r2SCAN meta-GGA gives Te_Mg in ilmenite-type magnesium metagermanate (on 1 of 8 sublattice sites) a substitution energy of 9.54 eV.
r2SCAN meta-GGA gives neutral Yᵢ in rhombohedral SrY₂Al₉ in R3̄m, #166 (supercell of 48 atoms) a largest displacement magnitude among host-lattice atoms of 1.307 angstrom.
BEEF-vdW gives a (0001)-oriented rhombohedral Ir₂CoAl₄ surface in R3̄m, #166 (6.6-Å-thick slab) a DOS within ~0.2 eV of EF of 0.557 states/eV per atom.
HSE06 hybrid DFT gives a (110)-oriented tetragonal ScHfAu₄ surface in P4/mmm, #123 (9.9-Å-thick slab) (remark: doubtful: the k-mesh, or the interpolation on it, may be too coarse) a DOS within ~0.2 eV of EF of 0.470 states/eV per atom.
GGA-PBEsol predicts that the (0001) surface of Ba3RuN3 in P63/m (8.2 Å film) has a DOS within ~0.2 eV of EF of 1.138 states/eV per atom.
r2SCAN meta-GGA gives Mg4Cd3Hg3S2Se8 in Pm a photon energy at which the absorption coefficient reaches 10 μm⁻¹ of 2.421 eV, a reflectance R at λ = 589 nm of 21.81 %, a 589 nm refractive index of 2.707, a k (589 nm) of 0.327, a 193 nm refractive index of 2.132 and a k (193 nm) of 1.587.
MACE-MPA-0 (machine-learned potential) predicts that orthorhombic ordered Zr₃Sn₀.₅Ge₀.₅Si in Amm2, #38 has a VRH shear modulus G of 81.12 GPa, an aggregate Young's modulus Y (VRH) of 198.1 GPa, a highest Γ-point phonon frequency of the simulation cell of 321.9 1/cm, an excess enthalpy over a mechanical mixture of Cmmm Zr₃GeSi and Cmmm Zr₃SnSi of 7.873 meV/atom, a ν (Hill average) of 0.221 and a vL (polycrystal) of 5.845 km/s.
GGA-PBEsol predicts that a (100)-oriented monoclinic Pt₈PdCu₂ surface in C2/m, #12 (13.4-Å-thick slab) has a DOS within ~0.2 eV of EF of 1.379 states/eV per atom.